When Ca<sub>2</sub>Cu<sub>4</sub>GeAs<sub>3</sub> (space group #115) is calculated with DFT-r2SCAN, the electronic density of states near the Fermi level (within about 0.4 eV) is 0.272 states/eV per atom.